First-principles data

1. tungsten adatom on silver (110): PBEsol (remark: the same calculation in r2SCAN+rVV10 missed its lab check on barriers; the adatom is metastable, as it's lower once it enters or rearranges the surface) hopping diffusion barrier in the second easiest direction 1.613 eV, barrier for exchange with a surface atom 0.096 eV
2. substrate-free Hf0.5Zr0.5O2 film with a thickness of 8 cation layers, cut parallel to the (101) plane of the polar Pca21 crystal, P ∥ c, alternating Hf/Zr planes, 3 HF(ads)/37 Å² on each face: r2SCAN on r2SCAN+rVV10 geometries (remark: not checked against measurements) energy of the crystal that it was cut from relative to the bulk monoclinic (P21/c) phase 54.6 meV per cation
3. amorphous In-Zn-O with In:Zn = 5:1, In atom (bonded to 5 O at 2.07 to 2.23 Å), defect-free, melt-quenched sample 4: HSE06 on r2SCAN geometries (remark: such values missed their lab check, which had only other elements; a learned potential made the glass) quadrupole coupling C_Q of ¹¹⁵In -148 MHz
4. activated complex in the gas-phase protolytic reaction between Al(CH3)I2 and HI that yields AlI3 and CH4, along the singlet reaction coordinate: ωB97X-D3(BJ) magnitude of the imaginary frequency 821 cm-1, Al-H distance (additional bond between the two reactants) 1.91 Å, Al-H Mayer bond order (additional bond between the two reactants) 0.14, total Hirshfeld charge on the first reactant's atoms -0.11 e